First-principles data

We ran r²SCAN + T-matrix and Boltzmann transport on substitutional Si on the Ga site (Si(Ga)) in gallium antimonide (charge state +1, free-carrier scattering neglected, defect concentration 1 × 10²⁰ cm⁻³) (remark: this method missed its lab check on dopants that give free carriers; the defect's scattering is probably a little low) and found that its drop in κ_lat at T = 300 K is 15 % and its additional thermal resistivity at 300 K is 4.7 m K/kW.

When a Zn atom (bonded to 4 O; 3.79 Å from the defect) at an O vacancy holding one H (charge -1; as H on metal; the missing O was bonded to 3 In; nearest metals In at 1.9 Å, In at 2.2 Å, In at 2.4 Å, In at 2.5 Å and Ga at 3.6 Å) in amorphous In-Ga-Zn oxide (In:Ga:Zn = 5:1:6) is calculated with r2SCAN meta-GGA (remark: such values missed their lab check; a learned potential made the glass; it may ionize in a larger cell; metals trap two of the electrons, and in HSE06 such forms are almost never as stable as charge +1; includes a lasting rearrangement of the glass), the ⁶⁷Zn NMR quadrupolar coupling parameter C_Q is -14.0 MHz and the η (EFG) is 0.65.

When an adlayer of (CH3)3CN on Mo(111) (1.2 nm² cell) is calculated with rev-vdW-DF2, the work function for an areal density of 0.8 adsorbates per nm² is 3.66 eV, the average Bader charge per adsorbate at a coverage of 0.8 nm⁻² is -1.01 e, the work function for an areal density of 1.7 adsorbates per nm² is 3.45 eV, the average Bader charge per adsorbate at a coverage of 1.7 nm⁻² is -0.88 e, the work function for an areal density of 2.5 adsorbates per nm² is 2.83 eV and the average Bader charge per adsorbate at a coverage of 2.5 nm⁻² is -1.02 e.

When hexagonal silicon nitride (P63/m) (β-Si3N4-type phase, (01-10)[2-1-10] slip system, shear with all other strains free to relax) is calculated with r2SCAN meta-GGA, the ΔV/V_0 at shear strain γ = 19.2% is -1.7 % and the ΔV/V_0 at shear strain γ = 20.1% is -2.0 %.

When aluminum atoms randomly occupying rhodium lattice sites in cubic rhodium metal (Fm-3m) (2.9 for every 100 atomic sites of the perfect crystal) is calculated with DFT (PBEsol), the density is 12.4 g/cm^3 and the volumetric strain with respect to the ideal crystal with an equal number of sites (error bar of at least 0.5 percentage points) is 0.0 %.

When P in an interstitial position (P(i)) in cubic ruthenium aluminide (Pm-3m) (p(P2) = 1 bar, compound formation neglected) is calculated with r²SCAN+rVV10 on rescaled r²SCAN geometries (remark: not checked against measurements), the log₁₀ c_eq (dissolved P atoms per host atom, T = 100 °C) is -28.9, the log₁₀ c_eq (dissolved P atoms per host atom, T = 400 °C) is -18.3 and the log₁₀ c_eq (dissolved P atoms per host atom, T = 800 °C) is -13.3.

We ran PBE0-D3(BJ)//ωB97X-D3(BJ) on the gas-phase dissociative ionization e⁻ + Mo(NtBu)2(NMe2) → Mo(NtBu)(NMe2) + NtBu⁺ (rearranged) + 2 e⁻ (remark: not checked against measurements) and found that its thermochemical threshold at 0 K is 10.55 eV.

We ran RPBE//rev-vdW-DF2 on SiClN(C(CH3)(NCH3))(CH3) adsorbed on Sc/Si-terminated ScSi(010) (axes c < a < b) (remark: the same calculation in rev-vdW-DF2 missed its lab check; the program warned about an electronic state; some starts fell apart, so it may be short-lived) and found that its formation energy w.r.t. CH4(g), NH3(g), SiH4(g), HCl(g) and H2(g) is 3.70 eV.

When an isolated 0.92 nm thick (111) slab of tetragonal titanium aluminide (P4/mmm) (4 atomic layers thick, transport along [1-10] at 300 K, indices refer to the four-atom unit cell) is calculated with RPBE on rescaled r²SCAN geometries (remark: not checked against measurements; functionals differ widely on its moments), the ballistic conductance per unit width is 6.44 G₀/nm, the area-specific ballistic conductance G_bal/A is 0.533 ×10¹⁵ S/m², the Sharvin conductance per unit area relative to the bulk value is 0.633, the electrical conductivity normalized to the bulk value for the same constant relaxation time is 0.411 and the relative contribution of the majority spin channel to the total ballistic conductance is 44 %.

When PF2O(ads) → PF2(ads) + O(ads) on the Pt(111) surface is calculated with rev-vdW-DF2, the O-P separation at the saddle point for the dissociating bond is 2.24 Å, the transition-state imaginary-mode wavenumber with immobile slab atoms, sign dropped is 198 1/cm, the Bader charge on the adsorbate in the transition state (net) is -0.29 e and the ΔZPE‡ (forward) is -0.06 eV.

We ran harmonic transition-state theory on RPBE//rev-vdW-DF2 on the RuF2* + H* → RuF* + HF* step on the (0001) surface of Ru (remark: a lower path, on which other bonds change too, may exist) and found that its log10(k_f/s⁻¹) at 200 °C, per site at unit coverages is 3.0, its log10(k_f/s⁻¹) at 300 °C, per site at unit coverages is 5.0 and its log10(k_f/s⁻¹) at 400 °C, per site at unit coverages is 6.3.

We ran r2SCAN meta-GGA on polar Pca2₁ ZrO2 containing Er on 6.25% of cation sites together with compensating O-site vacancies on 1.56% of O sites (biaxially strained (-2%) (001) film, one Zr30Er2O63 special quasi-random supercell, monodomain state, direction 1 the long axis and direction 3 the polar axis, with P measured from fluorite) (remark: not checked against measurements) and found that its elastic stiffness C44 is 83 GPa, its elastic stiffness C55 is 83 GPa and its elastic stiffness C66 is 125 GPa.